beta-Ga₂O₃, complex formed by an interstitial hydrogen atom and a beryllium substitutional on gallium, lowest-energy configuration for each charge state
functional: DFT-HSE06
remark: not checked against measurements
hydrostatic strain-induced shift in formation energy for charge state q = 0 at ΔV/V = -1.5%: -109 meV
hydrostatic strain-induced shift in formation energy for charge state q = 0 at ΔV/V = +1.5%: 102 meV
strain-induced shift in formation energy under -2% in-plane biaxial strain on (001), charge state q = 0: -237 meV
strain-induced shift in formation energy under +2% in-plane biaxial strain on (001), charge state q = 0: 219 meV
ΔE^f (q = 0, σ ∥ [100], ε = -1%): -2 meV
ΔE^f (q = 0, σ ∥ [100], ε = +1%): 2 meV

HfO₂ (space group Pca2₁), complex formed by an yttrium substitutional on hafnium and a fluorine substitutional on oxygen, lowest-energy configuration for each charge state
functional: DFT-HSE06
remark: not checked against measurements
hydrostatic strain-induced shift in formation energy for charge state q = 0 at ΔV/V = -1.5%: 140 meV
hydrostatic strain-induced shift in formation energy for charge state q = 0 at ΔV/V = +1.5%: -136 meV
strain-induced shift in formation energy under -2% in-plane biaxial strain on (001), charge state q = 0: 234 meV
strain-induced shift in formation energy under +2% in-plane biaxial strain on (001), charge state q = 0: -220 meV
ΔE^f (q = 0, σ ∥ [100], ε = -1%): 38 meV
ΔE^f (q = 0, σ ∥ [100], ε = +1%): -36 meV

MgO (space group Fm-3m), Ga on Mg's site next to Ga on Mg's site, in its lowest form at each charge
functional: DFT-HSE06
remark: the pair may not be bound; not checked against measurements
formation energy relative to the unstrained crystal at -1.5% hydrostatic volume strain, charge +2, Fermi energy at the valence band edge: 7 meV
formation energy relative to the unstrained crystal at +1.5% hydrostatic volume strain, charge +2, Fermi energy at the valence band edge: -5 meV
formation energy relative to the unstrained crystal at -2% biaxial strain in the (001) plane, most stable orientation, defect charge +2, Fermi energy at the valence band edge: 94 meV
formation energy relative to the unstrained crystal at +2% biaxial strain in the (001) plane, most stable orientation, defect charge +2, Fermi energy at the valence band edge: 26 meV
strain-induced shift in formation energy for the lowest-energy defect orientation, uniaxial stress along [110], -1% strain, q = +2, EF = E_VBM: 65 meV
strain-induced shift in formation energy for the lowest-energy defect orientation, uniaxial stress along [110], +1% strain, q = +2, EF = E_VBM: 82 meV

alpha-Al2O3 (space group R-3c), Ca on Al's site next to a vacancy of Al, in its lowest form at each charge
functional: DFT-HSE06
remark: the supercell may bias an open shell's anisotropy; not checked against measurements
formation energy relative to the unstrained crystal at -1.5% hydrostatic volume strain, charge -3, Fermi energy at the valence band edge: 438 meV
formation energy relative to the unstrained crystal at +1.5% hydrostatic volume strain, charge -3, Fermi energy at the valence band edge: -452 meV
formation enthalpy change of the defect in charge state -3 with -2% equibiaxial strain in the (001) plane, Fermi energy at the valence-band edge: 476 meV
formation enthalpy change of the defect in charge state -3 with +2% equibiaxial strain in the (001) plane, Fermi energy at the valence-band edge: -1282 meV
strain-induced shift in formation energy for the lowest-energy defect orientation, uniaxial stress along [100], -1% strain, q = -3, EF = E_VBM: 19 meV
strain-induced shift in formation energy for the lowest-energy defect orientation, uniaxial stress along [100], +1% strain, q = -3, EF = E_VBM: -273 meV